Calculated properties

Q: What does HSE06 hybrid DFT give for a Pb<sub>Sn</sub> center in a sheet of Sn<sub>2</sub>HfF<sub>8</sub> (1 out of 8)?
A: The energy of substitution is -0.24 eV.

Q: What does r2SCAN meta-GGA give for O substituting for F (next to 1 V) in Cs2VF4 (I4/mmm) (1 in 20) (remark: not the ground state)?
A: The cell parameter a is 4.245 angstrom, the cell length c is 14.77 angstrom and the change in cell volume per atom is -0.557 %.

Task: estimate the PBEsol+SOC result for NdP<sub>5</sub> (P2<sub>1</sub>/m, monoclinic).
Answer: largest atomic spin magnetic moment 2.926 μ_B and largest orbital moment magnitude on any atom 1.887 μ_B

Q: What does DFT (PBEsol) give for Sr<sub>2</sub>IrIn<sub>2</sub> (C2/m, monoclinic)?
A: The cell volume per atom is 27.9 Å³ per atom.